First-principles data

## Cs2ZrO3 (space group Cmcm), neutral O interstitial, 36-atom cell, from the pure elements
MACE-MPA-0 (machine-learned potential) results
formation enthalpy: -0.4 eV